First-principles data

rev-vdW-DF2 run on OH-terminated α-cristobalite SiO₂(101) with 4.9 single Si-OH groups per nm², band of the C-C stretch of CH bonded to two C and Mg (mixed with the bend of CH bonded to two C and Mg; the higher in wavenumber of 2 such; 2 modes per cell) at the reacting site after the step O-SiMe3* + MgCp2 → O-Mg(C5H5)* + Si(C5H5)Me3 (earlier: SiMe3(NMe2) binds at O-H and loses NMe2 as HNMe2), 1.6 nm² per periodic cell (remark: not checked against measurements; the product may have lower forms) finished: IR intensity per cell with the field normal to the surface = 0.1 km/mol